DFT results

1. GeSi7 (space group Amm2), In substituting for Ge, 1 in 4: r²SCAN (remark: doubtful) substitution energy E_sub 1.3 eV
2. MnCo (space group P-6m2): PBEsol cell parameter a 2.435 Å, c 3.897 Å, theoretical density 9.448 g cm⁻³, average nearest-neighbour interatomic distance 2.403 Å, shortest nearest-neighbor distance 2.403 Å
3. Sc3InN4 (space group Cmmm), Ge substituting for N (next to 2 In and 4 Sc), 1 in 16: r²SCAN (remark: doubtful: the moment doesn't fit the electron count, so bands are partly filled on this k-mesh) net spin magnetization integrated over the cell 0.562 μB, highest spin magnetic moment among all atomic sites 0.102 μB
4. Co3Fe (space group Pm-3m, no. 221): EAM (force field) bulk modulus B 161 GPa
5. LuBiV2O8 (space group I-4): PBE computed energy gap 2.3 eV
6. TiCoCuAl (space group Pmm2, no. 25), (110) surface, 4.4 Å film: r²SCAN density of electronic states g(E) within roughly 0.2 eV on either side of the Fermi level 0.829 states/eV per atom
7. thortveitite-type In2Ge2O7 (space group C2/m, no. 12), gallium on the germanium site (GaGe), 1 in 6: PBEsol substitution energy E_sub 2.1 eV
8. LiMg2 (space group R32, no. 155): MEAM (force field) cell volume per atom 22 Å^3/atom